DFT results

Within r²SCAN, tetragonal Ir₂HfGa (P4/mmm, no. 123) is found to have a CIELAB lightness L* of 72, a color coordinate a* of 3, a b* value of -3 and a CIE 1976 a,b chroma of 4. Sr3IrSb3 (C2/m) was studied in r2SCAN+rVV10, where its Bader partial charge averaged over Sr sites equals 1.37 e, its Bader partial charge averaged over Ir sites equals -1.31 e and its Bader partial charge averaged over Sb sites equals -0.93 e. C14H18N12O8Zn (P-1) was studied in r2SCAN+rVV10, where its conduction-band effective mass at 2° from the a axis equals 5.8 m0, its b-axis electron effective mass equals 12 m0 and its me* (⊥ ab) equals 49 m0. rhombohedral K₄HgP₂ (R-3m, no. 166) was studied in r2SCAN+rVV10, where its formation energy from the elements equals -0.48 eV/atom. Within r2SCAN+U, Pb2VF8 (C2/m) is found to have a spacing between the uppermost valence band and the next one of like spin of 0.83 eV. cubic Y₆Sn₂ON (Fm-3m, no. 225) was studied in r²SCAN, where its elastic stiffness constant C11 equals 157 GPa, its elastic stiffness constant C12 equals 60.1 GPa and its elastic stiffness constant C44 equals 49.0 GPa. tetragonal Ba₄BiAs₂ (I-42d, no. 122) was studied in r2SCAN+rVV10, where its calculated E_gap with SO coupling equals 0.00 eV. Within r2SCAN+rVV10, orthorhombic KHg₂GaBr₄ (Fddd, no. 70) is found to have an energy above the ground-state hull of 152 meV atom⁻¹, a cohesive energy per atom of 2.28 eV/atom, a mass per unit volume of 4.61 g/cm^3 and a spin-orbit-corrected formation energy per atom of -0.836 eV/atom.